{"formula": "PdSi", "sg": "Pnma, No. 62", "case": "slip by [010] on (001), between atomic planes 0.88 Å apart, axes b < a < c", "xc": "r²SCAN", "remark": "not checked against measurements", "unstable stacking fault energy (also relaxed sideways) [mJ/m²]": 1280, "fraction of the slip at the energy's maximum (also relaxed sideways)": 0.56}
{"formula": "Al2O3", "sg": "R-3c", "case": "slip by 1/3[2-1-10] on (01-12), between atomic planes 1.35 Å apart", "xc": "HSE06 on r²SCAN geometries", "remark": "not checked against measurements; a relaxation didn't converge; the crystal came apart on this path, so it's no barrier to slip", "unstable stacking fault energy (relaxed only along the normal) [mJ/m²]": 4431}
{"formula": "InP", "sg": "F-43m, No. 216", "case": "slip by 1/2[1-10] on (111), in the shuffle set, under 2% tensile biaxial strain in the plane", "xc": "PBEsol on r²SCAN geometries", "remark": "not checked against measurements", "unstable stacking fault energy (relaxed only along the normal) [mJ/m²]": 948}
{"formula": "InN", "sg": "P63mc, No. 186", "case": "slip by 1/3[1-100] on (0001), in the glide set, under 2% compressive biaxial strain in the plane", "xc": "r²SCAN", "remark": "not checked against measurements", "unstable stacking fault energy (relaxed only along the normal) [mJ/m²]": 1559, "fraction of the slip at the energy's maximum (relaxed only along the normal)": 0.5, "greatest restoring stress (relaxed only along the normal) [GPa]": 24.93, "fault energy after the whole slip (relaxed only along the normal) [mJ/m²]": 66.8}
{"formula": "AlN", "sg": "P63mc, No. 186", "case": "slip by 1/3[-12-10] on (10-10), between atomic planes 1.79 Å apart", "xc": "r²SCAN", "remark": "not checked against measurements", "unstable stacking fault energy (relaxed only along the normal) [mJ/m²]": 2767, "fraction of the slip at the energy's maximum (relaxed only along the normal)": 0.5, "greatest restoring stress (relaxed only along the normal) [GPa]": 28.53}
{"formula": "HfSi2", "sg": "Cmcm", "case": "slip by [10-1] on (010), between atomic planes 1.55 Å apart, axes c < a < b", "xc": "PBEsol on r²SCAN geometries", "remark": "not checked against measurements", "unstable stacking fault energy (relaxed only along the normal) [mJ/m²]": 1543}
{"formula": "GaSb", "sg": "F-43m, No. 216", "case": "slip by 1/2[1-10] on (111), in the shuffle set, with 2×10²⁰ free electrons per cm³", "xc": "PBEsol on r²SCAN geometries", "remark": "not checked against measurements", "unstable stacking fault energy (also relaxed sideways) [mJ/m²]": 757}
{"formula": "Ti", "sg": "P63/mmc, No. 194", "case": "slip by 1/3[2-1-10] on (0001)", "xc": "PBEsol on r²SCAN geometries", "remark": "not checked against measurements", "unstable stacking fault energy (relaxed only along the normal) [mJ/m²]": 480}
{"formula": "HfN", "sg": "Fm-3m", "case": "slip by 1/2[110] on (001)", "xc": "RPBE on r²SCAN geometries", "remark": "not checked against measurements", "unstable stacking fault energy (also relaxed sideways) [mJ/m²]": 2155}
{"formula": "Os", "sg": "P63/mmc, No. 194", "case": "slip by 1/3[-12-10] on (10-10), under 2% tensile biaxial strain in the plane", "xc": "LDA on r²SCAN geometries", "remark": "not checked against measurements; the true top may lie between two points", "unstable stacking fault energy (also relaxed sideways) [mJ/m²]": 1632}
{"formula": "CdTe", "sg": "F-43m, No. 216", "case": "slip by 1/6[11-2] on (111), in the glide set, with 2×10²⁰ free holes per cm³", "xc": "LDA on r²SCAN geometries", "remark": "not checked against measurements", "unstable stacking fault energy (relaxed only along the normal) [mJ/m²]": 569, "fault energy after the whole slip (relaxed only along the normal) [mJ/m²]": 14.2}
{"formula": "TiC", "sg": "Fm-3m, No. 225", "case": "slip by 1/6[-1-12] on (111)", "xc": "RPBE on r²SCAN geometries", "remark": "not checked against measurements; the energy rises all the way to the end", "unstable stacking fault energy (relaxed only along the normal) [mJ/m²]": 2671}